First-principles data

formula, symmetry, theory, result
Ta2Ru3Rh3, "Pmmm, No. 47", r2SCAN, "plasma energy ħω_p 5.77 eV; vF,rms 4.50 ×10⁵ m/s; ρ·λ 7.46 ×10⁻¹⁶ Ω m²; smallest intraband plasma frequency 4.89 eV; Drude plasma energy (maximum over directions) 6.29 eV; figure of merit ρλ along the optimal transport axis 6.42 ×10⁻¹⁶ Ω m²"
BaGeF6, "R-3, No. 148", r2SCAN+SOC, valence-band spin splitting 0.00 meV; VB spin-splitting coefficient α 0.00 eV Å; SOC-induced conduction-band spin splitting 0.00 meV; linear spin-splitting coefficient of the conduction band 0.00 eV Å